Compound & Symmetry & System & Method & Result \\
\hline
AgInSn & Cm & +1% biaxial strain in the (010) plane & DFT-PBE & unit cell dimension a 11.23 Å; lattice parameter b 4.202 Å; unit cell dimension c 3.160 Å; ρ 7.871 g/cm³; average nearest-neighbor distance ⟨d$_{NN}$⟩ 3.091 Å; shortest bond length from Ag to its first coordination sphere 3.086 Å \\
GeHf$_2$O$_6$ & #21 & - & DFT-PBE & unit cell dimension a 6.039 Å; lattice parameter b 10.12 Å; unit cell dimension c 6.531 Å; ρ 4.372 g/cm³; average nearest-neighbor distance ⟨d$_{NN}$⟩ 1.840 Å; shortest bond length from Ge to its first coordination sphere 1.756 Å \\